formula; space group; case; functional; result
LaThAu; Pnma; no spin; r2SCAN+rVV10; formation energy per atom -0.43 eV atom⁻¹
LiBaGe2; Pnma; -; GGA-PBE; net spin moment 0.00 Bohr magnetons per atom
20-micrometer layer of the 2H polytype of AlGa3N4 with 2.4 × 10¹⁶ dopant atoms/cm³; -; -; VASP (mBJ); "breakdown voltage VB 2230 V; peak breakdown field 4.65 MV/cm; log10 tunneling leakage at breakdown -6.96 A/cm²; ionization threshold energy of holes 5.23 eV"
CaNi4Zn2; P42/mnm; -; r²SCAN; "ρ 6.93 g/cm³; ΔE vs. competing phases 59 meV/atom; atomization energy per atom 3.53 eV atom⁻¹; DOS at EF 0.57 per eV per atom"